DFT results

Crystal  Symmetry  System  Theory  Remark  Maximum host-atom displacement Δr_max [Å]
SrMg5P4  P-3m1  neutral interstitial Sr, calculated in a cell of 40 atoms  DFT (r2SCAN)  -  0.775
Cd2Zn4S5Se  Cm  neutral interstitial Se, calculated in a cell of 36 atoms  DFT (r2SCAN)  -  1.291
La4B2N5  C2/m  neutral vacancy on the B sublattice, calculated in a cell of 33 atoms  DFT (PBEsol)  -  0.399
Ca2AgGa3Al4  P-4m2  neutral Ca interstitial, 30-atom cell  DFT (r2SCAN)  -  1.240
Cd4Zn3S6Se  R3m  neutral interstitial Cd, calculated in a cell of 42 atoms  hybrid DFT (HSE06)  -  2.201
Zr5TiZn6  Cmmm  neutral vacancy on the Zn sublattice (next to 1 Ti, 6 Zn and 7 Zr), calculated in a cell of 36 atoms  DFT (r2SCAN)  -  0.165
Zr3TaS8  R-3m  neutral S interstitial, 24-atom cell  r2SCAN+D3(BJ)  -  0.824
CsRu2As2  I4/mmm  neutral Ru interstitial, 25-atom cell  DFT (r2SCAN)  -  0.606
Nb4InSiC2  P-6m2  neutral Nb interstitial, 32-atom cell  DFT (r2SCAN)  -  1.922
Ga6Al2N5P3  Cm  neutral Cu interstitial, calculated in a cell of 32 atoms  DFT (r2SCAN)  -  0.182
CaInAlF6  P312  neutral Cu interstitial, calculated in a cell of 27 atoms  hybrid DFT (HSE06)  -  0.358
LiSrCrF6  P312  neutral interstitial Sr, calculated in a cell of 27 atoms  DFT (r2SCAN)  -  2.406
RbKZnGe  Amm2  neutral K interstitial, 32-atom cell  DFT (r2SCAN)  -  1.849
La3Fe2Cu2Si4  Immm  neutral B interstitial, calculated in a cell of 33 atoms  DFT (r2SCAN)  -  0.165
K5PdO2I  P4/mmm  neutral O vacancy, 36-atom cell  DFT (r2SCAN)  -  0.130
Ba2Mg4Sn3Sb  P-4m2  neutral interstitial Ba, calculated in a cell of 30 atoms  DFT (r2SCAN)  -  1.281
TaIrSi  Pnma  neutral vacancy on the Ta sublattice, calculated in a cell of 24 atoms  DFT (r2SCAN)  -  0.150
In5N2P3  Cm  neutral interstitial P, calculated in a cell of 30 atoms  DFT (r2SCAN)  -  1.205
TaNb2SiC4  P3m1  neutral interstitial C, calculated in a cell of 32 atoms  DFT (r2SCAN)  doubtful: the result may have an error that comes from the set-up or the analysis  1.588
Sr2Zn2Sb2O  P63/mmc  neutral Li interstitial, calculated in a cell of 42 atoms  DFT (r2SCAN)  -  0.552
ZnInGaSe3Te  P1  neutral interstitial In, calculated in a cell of 35 atoms  DFT (r2SCAN)  -  0.608
PbVAsO6  P312  neutral Li interstitial, calculated in a cell of 27 atoms  DFT (r2SCAN)  -  0.218
In9Sn2Bi  P4/mmm  neutral interstitial In, calculated in a cell of 24 atoms  DFT (PBEsol)  -  1.509
half-Heusler GdNiBi  -  neutral interstitial Ni, calculated in a cell of 24 atoms  DFT (PBEsol)  -  0.049
La4Zn3Bi8  Fmm2  neutral O interstitial, calculated in a cell of 30 atoms  DFT (PBEsol)  -  0.841
Ti4MoAl3  P4/mmm  neutral vacancy on the Ti sublattice, calculated in a cell of 32 atoms  DFT (r2SCAN)  -  0.167
AgF3  Im-3  neutral O interstitial, calculated in a cell of 32 atoms  DFT (r2SCAN)  -  1.876
Sr2GeO4  I4/mmm  neutral interstitial Sr, calculated in a cell of 35 atoms  hybrid DFT (HSE06)  -  0.721
Nb3AlC  Cmcm  neutral vacancy on the Nb sublattice (15-fold site), calculated in a cell of 30 atoms  DFT (r2SCAN)  -  0.243
SnPtS4  P-3m1  neutral H interstitial, 36-atom cell  r2SCAN+D3(BJ)  -  0.113
Na3Ba3SbBi2  P31m  neutral Bi interstitial, 27-atom cell  DFT (r2SCAN)  -  1.339
VRuCoGa  P4mm  neutral vanadium antisite on the Ru site, calculated in a cell of 32 atoms  DFT (r2SCAN)  doubtful  0.053